crystal, space group, case, functional, remark, surface energy [J/m²]
ZrNiGe2, Pmn21, "(100) surface, 5.9 Å film", LDA, -, 1.57
(100)-oriented CoPtGeSi surface, P2₁, 8.9 Å thick, LDA, doubtful: it includes the strain energy of another functional's geometry, 0.84